Simulation summary

* MgCaP2Se6 (R3): r2SCAN+rVV10 BTE-calculated LTC along the a axis at 300 K using r2SCAN 4.30 W/(m·K), phonon thermal conductivity along b at 300 K from r²SCAN Boltzmann transport calculations 4.30 W/(m·K), κ_L,c(300 K) from DFT (r2SCAN) + phonon BTE 0.89 W/(m·K), mean free path above which phonons carry half of the heat at 300 K (Boltzmann transport, r²SCAN) 47.8 nm, κ_L (avg., isotopically pure, 300 K, r2SCAN-BTE) 3.20 W/(m·K), 4-phonon to total scattering rate ratio for heat-carrying modes (phonon BTE, r2SCAN, 300 K) 9.0 %
* Lu5CN4 (I4/mmm): r2SCAN, from the Fermi surface average plasma frequency 3.22 eV
* Ti2GeN (P63/mmc), spin-orbit: if heavy: DFT (r2SCAN) phonon-limited resistivity along the most conductive direction at 300 K 15.28 μΩ cm, electrical resistivity anisotropy ratio (max/min) 2.73, r2SCAN Ziman electron-phonon resistivity at 77 K, SOC-corrected where applicable 2.03 μΩ cm, r2SCAN phonon-limited temperature coefficient of resistivity α at 300 K with any correction for spin-orbit coupling 0.416 % per K, r2SCAN Drude scattering time τ of electrons at 300 K, including any SOC correction 9.4 fs, Drude plasma energy at the r2SCAN level, with any correction for the spin-orbit interaction 5.20 eV
* Cs2In2O3 (P213): DFT (r2SCAN) electronic dielectric constant 4.39
* Ca3Al2Si2Te2 (R-3m): hybrid DFT (HSE06) net spin moment 0.00 μ_B/atom
* alpha-magnesium nitride: phonons at Γ and the response to a field (r2SCAN) static dielectric constant ε_s (AMSET input) 9.7, effective polar-mode energy E_po 80 meV
* SnCuMg (P-6m2): DFT (r2SCAN) CIELAB a* − b* -1.0
* Cd5MgBa3As6 (I-4m2): HSEsol E_f -0.77 eV atom⁻¹
* BiNaTe2 (Fd-3m): DFT (r2SCAN) net spin moment 0.00 μ_B/atom
* Zr6N7 (R-3): DFT (r2SCAN) middle principal plasma frequency normalised by the highest 0.97, solar absorptivity of a planar surface 50 %, visible light transmittance of a film 200 nm thick 3 %, plasmonic figure of merit −ε′/ε″ at 555 nm 0.00, reflectivity at 555 nm 12 %, polarised reflectance contrast ΔR at 555 nm 6 points
* lutetium sulfide (R-3c): DFT (r2SCAN) calculated minimum direct energy gap 3.20 eV
* GaAg2Cs3S4 (P21/c): r2SCAN+rVV10 E_f -0.98 eV atom⁻¹
* ordered RaZr0.5Ti0.5O3 (Fm-3m): DD-r2SCANH with spin-orbit coupling offset of the lowest direct gap above the band gap computed with DD-r²SCANH 0.00 eV
* ZnPd(511) (Cmmm): DFT (r2SCAN) specific surface energy 1.35 J/m2
* SrAu2O4 (I41/a): DFT (r2SCAN) crystallographic density D_x 9.21 g/cm^3, energy above the convex hull of competing phases -219 meV/atom, energy of cohesion 4.07 eV atom⁻¹
* Ti3Ca2O8 (C2/m): hybrid DFT (HSE06) calculated band gap 4.48 eV
* Nb2Ti (P-3m1): r2SCAN+D4 E_f 0.01 eV atom⁻¹
* VBO4 (I-4): hybrid DFT (HSE06) calculated minimum direct energy gap 4.50 eV
* aluminum arsenate (Cmmm), temperature: 300: DFT (r2SCAN) κ_L,c(300 K) from DFT (r2SCAN) + phonon BTE 68.95 W/(m·K)
* α-magnesium hydride, carriers: electrons: full matrix elements in PBEsol, on HSE06's bands μ_n computed using full matrix elements 170 cm2/V·s
* SrCdSn2O6 (R3): DFT (r2SCAN) r2SCAN high-frequency relative permittivity 3.95
* Mg5Zn3Se16 (R-3): r2SCAN+rVV10 net spin moment 0.00 μ_B/atom
* Cr6HfGe5As (Pm): DFT (r2SCAN) E_f -0.12 eV atom⁻¹
* CrPtCuO4 (P4122), double counting: following, bands: r2scan, kelvin: 600, wavelength: 633: r2SCAN+DMFT at 600 K with no U on the anions paramagnetic band gap in the DMFT optical calculation 1.2 eV, R(633 nm) from DMFT 36 %, DMFT-calculated linear absorption coefficient for 633 nm light 25.2 per μm, DMFT absorption onset (α = 5 μm⁻¹) in the insulating state 1.4 eV, solar-weighted absorptance of a 200 nm layer from dynamical mean-field theory 68 %
* zirconium diiodide (R-3m), temperature: 600, bands: hse06, carriers: electrons, doping: 19: strained cells' stresses (r2SCAN+rVV10) longitudinal elastic constant supplied to AMSET 55 GPa
* Cd3Cu3Ag3Sb4S12 (R3), temperature: 300: DFT (r2SCAN) κ_L,c(300 K) from DFT (r2SCAN) + phonon BTE 0.97 W/(m·K)
* BiAg2Li4Sb (P-4m2): r2SCAN+rVV10, with independent particles film extinction coefficient at 365 nm 3.07, optical constant n of the film at a wavelength of 365 nm 4.01
* Zr7Ca2O16(2-1-13) (R-3): DFT (r2SCAN) specific surface energy 0.96 J/m2
* Nb3F8 (P-3m1): r2SCAN+rVV10 E_f -2.89 eV atom⁻¹
* Mo3Cu3AsS3 (R-3): DFT (r2SCAN) bulk modulus 120 GPa
* ferroelectric LiNbO3 (R3c), temperature: 300: hybrid DFT (HSE06) lattice thermal conductivity along the c axis at 300 K (BTE, HSE06) 4.95 W/(m·K) [experiment: thermal conductivity 4.4 W/(m K) (single crystal, along c, 300 K)]
* HfGeS3 (Pnma), (103) surface: DFT (r2SCAN) specific surface energy 0.08 J/m2